Simulation summary

Q: What does RPBE against the same mixture give for Ba1 La2 Mg1 O5 (No. 140) (compare: mixture)?
A: The E_RPBE(compound) − E_RPBE(competing-phase mixture) is 51 meV per atom.

Task: estimate the RPBE against the same mixture result for full-Heusler YPd₂Bi (compare: mixture).
Answer: E_RPBE(compound) − E_RPBE(competing-phase mixture) 69 meV per atom

Q: What does RPBE against the same mixture give for Ir2 Si1 (No. 62) (compare: mixture)?
A: The E_RPBE(compound) − E_RPBE(competing-phase mixture) is 54 meV per atom.

Task: estimate the RPBE against the same mixture result for Pt5 Si2 (No. 140) (compare: mixture).
Answer: E_RPBE(compound) − E_RPBE(competing-phase mixture) 52 meV per atom

Q: What does RPBE against the same mixture give for Er5 Pt3 (No. 193) (compare: mixture)?
A: The E_RPBE(compound) − E_RPBE(competing-phase mixture) is 26 meV per atom.

Q: What does RPBE against the same mixture give for perovskite MgNi₃C (compare: mixture)?
A: The E_RPBE(compound) − E_RPBE(competing-phase mixture) is 64 meV per atom.

Q: What does RPBE against the same mixture give for Rh3PbB (Pm-3m) (compare: mixture)?
A: The E_RPBE(compound) − E_RPBE(competing-phase mixture) is 38 meV per atom.

Q: What does RPBE against the same mixture give for Hf4 N1 S1 (No. 194) (compare: mixture)?
A: The E_RPBE(compound) − E_RPBE(competing-phase mixture) is 25 meV per atom.